| crystal | space group | theory | E_form [eV per atom] | lab value |
|---|---|---|---|---|
| rhombohedral strontium molybdate | R-3m | PBEsol | -2.3 | SrMoO4 (I41/a): formation enthalpy -370 kcal/mol, or -2.67 eV/atom (298 K) |